[r2SCAN] interface-adjacent O vacancy for o-Hf0.5Zr0.5O2(100) on a-SiO2, 0.6 angstroms inside the SiO2 (amorphous) from interface 1 (remark: one site in one model; shallow levels aren't counted; includes a wider rearrangement of the stack): lowest-formation-energy charge state at the VBM of orthorhombic Hf0.5Zr0.5O2 = 2 e